Simulation summary

DFT (PBEsol) gives famatinite (Cu<sub>3</sub>SbS<sub>4</sub>) a density of states within about 0.4 eV of the Fermi energy of 0.320 states/eV per atom.
PW91 predicts that HFeSe<sub>2</sub> (space group Pnnm) (under +0.8% of biaxial strain in the (001) plane (on the ordered crystal's own axes)) (remark: doubtful: the average over energy may be far from the value at the Fermi level itself, and can even change the other way) has a density of states within about 0.4 eV of the Fermi energy of 0.566 states/eV per atom and a spin polarization near E<sub>F</sub> of -11.13 %.
DFT-LDA gives WCu (space group P4/mmm) (under -3% of biaxial strain in the (001) plane) a density of states within about 0.4 eV of the Fermi energy of 0.583 states/eV per atom.
DFT (PBE) gives silicon on the gallium site (Si<sub>Ga</sub>) in GaAs (space group P-3m1) (1 in 18) a density of states within about 0.4 eV of the Fermi energy of 0.462 states/eV per atom.
DFT (PBEsol) predicts that a neutral O vacancy (next to 1 Cu and 1 La) in SrLaCuO4 (space group I4mm) (35-atom cell) has a density of states within about 0.4 eV of the Fermi energy of 0.262 states/eV per atom.
DFT-LDA gives Si<sub>3</sub>CGe<sub>2</sub> (space group Imm2) (under +1.6% of biaxial strain in the (001) plane (on the ordered crystal's own axes)) a density of states within about 0.4 eV of the Fermi energy of 0.092 states/eV per atom.
DFT (r2SCAN) predicts that a neutral nitrogen vacancy defect (v<sub>N</sub>) (site 4 of 4) in ordered W<sub>0.125</sub>Mo<sub>0.875</sub>N (space group Pmm2) (32-atom cell) has a density of states within about 0.4 eV of the Fermi energy of 0.393 states/eV per atom.
DFT (PBE) predicts that W14TaMo (space group I-42m) has a density of states within about 0.4 eV of the Fermi energy of 0.449 states/eV per atom and a W<sub>7</sub>Mo–W<sub>7</sub>Ta mixing energy (P-4m2 endmembers as reference) of -5.475 meV atom⁻¹.
DFT (r2SCAN) predicts that TiRuO<sub>4</sub> (space group P-42<sub>1</sub>m) has a density of states within about 0.4 eV of the Fermi energy of 0.472 states/eV per atom.
DFT (PBEsol) predicts that molybdenum on the iron site (Mo<sub>Fe</sub>) in C15 HfFe<sub>2</sub> (1 in 16) has a density of states within about 0.4 eV of the Fermi energy of 0.806 states/eV per atom, a spin polarization near E<sub>F</sub> of -4.58 %, a cell spin magnetic moment of 24.13 Bohr magnetons and a max. atomic spin moment m<sub>s</sub> of 1.930 Bohr magnetons.
r2SCAN+D3(BJ) predicts that rhodium on the platinum site (Rh<sub>Pt</sub>) in PtSeTe (space group P3m1) (1 in 9) has a density of states within about 0.4 eV of the Fermi energy of 0.253 states/eV per atom.
PBE+SOC predicts that scandium on the zirconium site (Sc<sub>Zr</sub>) (site 2 of 2) in Zr<sub>3</sub>MoC<sub>4</sub> (space group C2/m) (16.7% Sc) has a density of states within about 0.4 eV of the Fermi energy of 0.296 states/eV per atom.
optB88-vdW gives HfTi3Si4 (space group Pmmm) a density of states within about 0.4 eV of the Fermi energy of 0.562 states/eV per atom.
LAK gives a neutral Ge vacancy in W2Si3Ge (space group Amm2) (36-atom cell) a density of states within about 0.4 eV of the Fermi energy of 0.285 states/eV per atom.
DFT (r2SCAN) gives TaWMoS<sub>6</sub> (space group Cm) a density of states within about 0.4 eV of the Fermi energy of 0.263 states/eV per atom.
DFT (r2SCAN) predicts that boron on the carbon site (B<sub>C</sub>) in TaWCN (space group Pmm2) (1 in 8) has a density of states within about 0.4 eV of the Fermi energy of 0.145 states/eV per atom.
DFT (PBE) predicts that oxygen on the nitrogen site (O<sub>N</sub>) (site 4 of 4) in Ga<sub>2</sub>AlN<sub>2</sub>P (space group P3m1) (1 in 12) has a density of states within about 0.4 eV of the Fermi energy of 0.100 states/eV per atom.
DFT (PBE) gives a neutral oxygen vacancy defect (v<sub>O</sub>) (site 2 of 4) in WGe<sub>2</sub>SiO<sub>8</sub> (space group Cmm2) (24-atom cell) a density of states within about 0.4 eV of the Fermi energy of 0.178 states/eV per atom.
r2SCAN+rVV10 predicts that ordered Ge<sub>0.5</sub>Si<sub>2.5</sub>C (space group Amm2) has a density of states within about 0.4 eV of the Fermi energy of 0.135 states/eV per atom.
DFT (PBEsol) gives Hf<sub>5</sub>ZrN<sub>6</sub> (space group C2/m) a density of states within about 0.4 eV of the Fermi energy of 0.308 states/eV per atom.
DFT (PBEsol) gives a neutral aluminum vacancy defect (v<sub>Al</sub>) in Nb<sub>6</sub>AlSb (space group Pm-3) (32-atom cell) a density of states within about 0.4 eV of the Fermi energy of 1.129 states/eV per atom.
r2SCAN+D3(BJ) predicts that silicon on the beryllium site (Si<sub>Be</sub>) (6-fold site) in Be<sub>5</sub>Au (space group F-43m) (20% Si) has a density of states within about 0.4 eV of the Fermi energy of 0.251 states/eV per atom.
DFT (PBE) gives ordered Ta<sub>0.5</sub>Nb<sub>0.5</sub>Te<sub>0.5</sub>Se<sub>3.5</sub> (space group P1) a density of states within about 0.4 eV of the Fermi energy of 0.280 states/eV per atom.
DFT (PBE) predicts that In substituting for Sn (site 1 of 3) in NiAuSn6Bi2 (space group C2) (5.56% In) has a density of states within about 0.4 eV of the Fermi energy of 0.470 states/eV per atom.
LAK predicts that V<sub>2</sub>SnMoO<sub>8</sub> (space group Immm) has a density of states within about 0.4 eV of the Fermi energy of 0.240 states/eV per atom, a spin polarization near E<sub>F</sub> of 99.98 % and a max. atomic spin moment m<sub>s</sub> of 1.342 Bohr magnetons.
PBE+D3(BJ) predicts that TaWS<sub>2</sub>Se<sub>2</sub> (space group P3m1) has a density of states within about 0.4 eV of the Fermi energy of 0.348 states/eV per atom.
MS2 predicts that tungsten on the tantalum site (W<sub>Ta</sub>) (6-fold site) in Ta<sub>3</sub>AlC<sub>2</sub> MAX phase (16.7% W) has a density of states within about 0.4 eV of the Fermi energy of 0.306 states/eV per atom.
r2SCAN+SOC predicts that Zn substituting for Sn in Cu3Sn (space group P63/mmc) (1 in 6) has a density of states within about 0.4 eV of the Fermi energy of 0.274 states/eV per atom.
DFT (PBEsol) predicts that LaYRu<sub>6</sub>Si<sub>4</sub> (space group P6/mmm) has a density of states within about 0.4 eV of the Fermi energy of 0.830 states/eV per atom.
DFT (PBEsol) predicts that a neutral platinum vacancy defect (v<sub>Pt</sub>) in Mg<sub>2</sub>PtAg (space group P4/mmm) (32-atom cell) has a density of states within about 0.4 eV of the Fermi energy of 0.333 states/eV per atom.
DFT (PBEsol) gives N substituting for C in Si2CGe (space group Pmm2) (1 in 8) a density of states within about 0.4 eV of the Fermi energy of 0.218 states/eV per atom.
DFT (r2SCAN) predicts that Pt4Pd2Si3 (space group Amm2) has a density of states within about 0.4 eV of the Fermi energy of 0.203 states/eV per atom.